Calculated properties

When tetragonal MoTaZr₂Ba₂₄O₃₂ (P4/mmm) is calculated with DFT-HSE06, the calculated bandgap is 1.32 eV.

We ran DFT-r2SCAN on tetragonal PdW₃ (P4/nmm) and found that its calculated density is 17.52 g/cm^3, its formation energy ΔEcp relative to the most competing phases is 121 meV per atom, its cohesive energy is 6.91 eV atom⁻¹ and its total density of states (TDOS) at EF is 0.92 per eV per atom.

When KLiTh2O5 (I4/mcm) is calculated with DFT-r2SCAN, the calculated bandgap is 3.73 eV.

We ran DFT-HSE06 on hexagonal MgLi₄N₂ (P6₃mc) and found that its calculated bandgap is 3.49 eV.